DFT results

HgNbTe2 (space group P-6m2) by r2SCAN+rVV10 (remark: the magnetic order is undecided) => max. atomic moment 0.62 μB, magnetisation μ0M 0.00 T, spin polarization ratio at the Fermi energy (absolute value) 0.0 %, FM stabilisation energy against the most favourable competing order -1 meV per magnetic atom
SnNi6Te2 (space group I4mm) by r2SCAN => atomic volume 15.1 Å³/atom
ordered Cs0.5Rb0.5C (space group Pnma) by r2SCAN => formation energy from the elements 0.17 eV/atom
AlHg2Li2 (space group I4mm) by PBEsol => calculated bandgap energy 0.00 eV
ordered KCd0.5Zn0.5Sb (space group Pmma) by HSE06 => calculated bandgap energy 1.01 eV
BP (space group R3m) by r2SCAN => mass density 2.97 g/cm³, energy relative to competing phases 7 meV atom⁻¹, cohesive energy 5.27 eV/atom; vs measured: BP (F-43m): cohesive energy = 5.04 eV per atom (heats of formation); BP (cubic, F-43m): density = 2.97 g/cm³
VCuO3 (space group Fmmm) by r2SCAN+rVV10 (remark: without LO-TO splitting) => maximum zone-center phonon frequency (no LO-TO splitting) 956 cm⁻¹
ThGe (space group Fm-3m) by phonons alone in PBEsol, at 300 K => electron mean free path λ (300 K) 23.0 nm
GaLaN2 (space group I-42d) by r2SCAN, averaged at 300 K => direction-averaged hole mass 1.59 m_e
TiTl2O3 (space group Pnma) by r2SCAN => atomic volume 19.4 Å³/atom
Föppl-structure Li2O2 by optB86b-vdW => mass density 2.35 g/cm³, energy relative to competing phases -43 meV atom⁻¹; vs measured: density = 2.31 g/cm³ (hexagonal, 298 K)
orthorhombic ZrCaO3 (space group Pnma) by HSE06 => high-frequency dielectric constant ε∞ 4.00, minimum optical phonon frequency at q = 0 89 cm⁻¹, ω_max(Γ) with LO–TO splitting 782 cm⁻¹, mean wavenumber of the polar vibrational modes 133 cm⁻¹